Simulation summary

| Crystal | Space group | Theory | Energy above hull [meV/atom] | Cohesive energy [eV/atom] | Density [g/cm³] | Formation energy with spin-orbit coupling [eV/atom] |
|---|---|---|---|---|---|---|
| orthorhombic CuLiSe2Tl2 | Ibam | r2SCAN+rVV10 | 26 | 3.24 | 7.71 | -0.551 |